[r2SCAN] LuCoF6 in R-3, rhombohedral: max. atomic spin moment ms = 3.221 μ_B
[r2SCAN] V5Si in Cmmm, orthorhombic, P = 1.5 GPa: atomic volume = 12.9 Å³ per atom